First-principles data

| Crystal | System | Functional | Remark | Free-surface segregation energy from an interstitial site in bulk Al (negative if bound) (solute at its most stable site on either fracture surface) [eV] |
|---|---|---|---|---|
| H segregated at the Σ3 (112)[1-10] symmetric tilt grain boundary in fcc Al | one solute atom per 0.78 nm² | r2SCAN meta-GGA | not checked against measurements | -0.82 |